Q: What does r²SCAN+rVV10 give for the reaction Mo(CO)6 → Mo(CO)5* + CO at a full inhibitor layer of trimethoxy(phenyl)silane (bound by SiPh(OMe)3 + H* → SiC8H11O2* + CH4O; 2.1 per nm²) on a-SiO2 slab with 4.1 surface OH per nm² (1.45 nm² cell) (remark: not checked against measurements; from a constrained structure, not a true saddle; one patch of a glass that a learned potential made; the slab has a lower form)?
A: The ETS − E(separated reactants) is 1.15 eV, the activation barrier from the adsorbed state is 1.78 eV and the change in transition-state energy due to the inhibitor (inhibited − uninhibited, most favorable site on each) is 0.78 eV.